DFT results

crystal; symmetry; system; functional; result
fergusonite YNbO4; C2/c; P substituting for O (3-fold site), 1 in 16; r2SCAN+rVV10; "net spin magnetization integrated over the cell 1 μB; largest local spin magnetic moment μ_spin 0.433 μB"
(010)-oriented monoclinic Ag2TeS3 surface; Cc, #9; thickness t = 5.7 Å; HISS+SOC; valence band maximum below the vacuum level 6.30 eV